DFT results

Within DFT-r2SCAN, cubic ZnCu2Zr (space group Fm-3m) is found to have a F_vib(50 K) of 27 meV per atom, a F_vib(100 K) of 23 meV per atom, a F_vib(200 K) of 2 meV per atom, a F_vib(298 K) of -30 meV per atom, a F_vib(600 K) of -173 meV per atom and a F_vib(1000 K) of -421 meV per atom.
Within DFT-r2SCAN, double perovskite ScBa2SbO6 is found to have a conduction-band Fröhlich electron–phonon coupling constant of 2.11, an Eb (electron polaron) of 144 meV, a m*_pol (electron) of 0.88 mₑ, a Fröhlich electron-phonon coupling parameter for holes of 3.74, a hole polaron stabilization energy of 262 meV and a polaron-renormalised hole mass of 4.8 mₑ.
tetragonal YLa4N5 (space group I4) was studied in r2SCAN + spin-orbit coupling (remark: The undoped crystal's own electrons and holes change the coefficient by 10 μV/K or more up to 10¹⁹ per cm³ at 600 K and up to 10²⁰ at 900 K, and the second set's often at heavier doping and lower temperature too. Those values, of which some even have their sign reversed, hang on the gap, and on giving electrons and holes the same relaxation time. r2SCAN usually makes a gap too narrow. HSE06 gives these bands a gap of 0.92 eV), where its intrinsic conductivity normalised by the relaxation time τ at 300 K equals 0.00032 ×10¹⁸ per Ω m s, its intrinsic conductivity normalised by the relaxation time τ at 600 K equals 0.090 ×10¹⁸ per Ω m s and its intrinsic conductivity normalised by the relaxation time τ at 900 K equals 0.74 ×10¹⁸ per Ω m s.
Within DFT-r2SCAN, orthorhombic PbAlO4B (space group Pnma) (for T = 300 K) is found to have a lattice thermal conductivity along the a axis within a single 100 nm grain of 2.8 W/m·K, a b-axis lattice thermal conductivity of a single 100 nm grain of 4.7 W/m·K and a c-axis lattice thermal conductivity of a single 100 nm grain of 3.2 W/m·K.